Computed values

When Cu3Pt (disordered fcc (A1), Fm-3m) is measured, the resistivity is 1.8 μΩ cm (298 K, phonon part only, residual resistivity subtracted). According to r²SCAN, Cu3Pt [I4/mmm] has an electron-phonon resistivity at 300 K of 2.8 μΩ-cm. According to r²SCAN, HfTiGaC [P-3m1] has an electronic density of states near the Fermi level (within about 0.2 eV) of 0.309 states/eV per atom. According to r²SCAN, Pt₄Au [C2/m] has a volume of 15.7 Å3/atom. Measurements on KLaO2 (R-3m) find a = 3.7, c = 18.71 Å (α-NaFeO2 type, X-ray powder diffraction) and a density of 4.72 g/cm³ (α-NaFeO2 type, X-ray density). At the PBEsol level, KLaO₂ [R3̄m] shows a lattice constant a of 3.690 Å, a unit-cell edge length c of 18.53 Å, a density of 4.789 g/cm3 and a mean nearest-neighbour distance of 2.543 Å.